First-principles data

formula  space group  system  measured  functional  remark  result
Fe6PtCo  P4/mmm, #123  ε_biax = -1.5% in the (110) plane  -  EAM (force field)  -  volume per atom 11 Å^3/atom
MgCuZn2O4  Cm, #8  -  -  DFT (PBEsol)  -  electronic density of states near the Fermi level (within about 0.2 eV) 0.383 states/eV per atom; spin polarization near the Fermi level -68.79 %; maximum site-projected spin moment 0.569 Bohr magnetons
Sr2Cu3O4Br2  I4/mmm, #139  +1% [001] uniaxial strain, lateral dimensions fixed  -  DFT (PBEsol)  -  calculated Eg 0.0 eV
HfTi2NbSi8  Amm2, #38  -  -  r2SCAN+rVV10  -  electronic density of states near the Fermi level (within about 0.4 eV) 0.308 states/eV per atom
SnSi3Ge4  P-43m, #215  ε_biax = -1% in the (001) plane  -  GFN1-xTB (tight binding)  -  wavenumber of the lowest-lying optical phonon at the Brillouin zone centre (negative if imaginary) 47.95 cm^-1
WMoN2  P-3m1, #164  +1% biaxial strain in (0001), no Poisson relaxation  -  DFT (PBE)  -  calculated Eg 0.0 eV
SrF2  Pnma, #62  -  SrF2 (CaF2 type, Fm-3m): density = 4.18 g/cm³  DFT (PBE)  -  ρ 4.517 g cm⁻³; average nearest-neighbor distance 2.489 Å; lattice constant a 6.383 Å; lattice parameter b 3.853 Å; c lattice constant 7.511 Å; d_min(Sr–any atom) 2.470 Å
Au4InBi  R3, #146  -  -  LAK  doubtful: it includes the strain energy of another functional's geometry  formation energy 0.1 eV/atom